Simulation summary

We ran r²SCAN with HSE06 band edges on Be/AlGaN2(10-10) (remark: this method failed its lab check) and found that its Schottky barrier to the conduction band is 1.33 eV and its Schottky barrier to the valence band is 2.85 eV.

We ran r²SCAN with HSE06 band edges on TiNi/Ge(110) (remark: this method failed its lab check) and found that its Schottky barrier to the conduction band is 0.49 eV and its Schottky barrier to the valence band is 0.16 eV.

We ran r²SCAN+rVV10 on Im-3m Ta(110) on P213 ZrOS(110) and found that its shortest interatomic distance across the interface is 2.14 Å and its interface dipole is 0.79 eV.

We ran r²SCAN+rVV10 on tetragonal GeO2(100) on top of tetragonal LaOF(001) and found that its interface separation energy is 1.46 J m⁻², its shortest interatomic distance across the interface is 1.88 Å and its interface dipole is 1.85 eV.

We ran DFT-r2SCAN on Lu/a-HfSiO4 (remark: a learned potential made the glass; this method failed a lab check: effective work function on HfO₂) and found that its eWF is 3.753 eV.

We ran r²SCAN+rVV10 on Ta(110) on a Li3PO4(010) substrate and found that its equilibrium interfacial distance d0 is 2.36 Å.

When crystalline Ti3HfN4/a-HfSiO4, interfacial oxygen 2 nm⁻² is calculated with DFT-r2SCAN (remark: a learned potential made the glass; this method failed its lab check), the eWF is 5.007 eV.

When tetragonal SrGa4(101) on top of hexagonal WS2(0001) is calculated with r²SCAN+rVV10, the shortest interatomic distance across the interface is 3.00 Å and the interface dipole is -1.89 eV.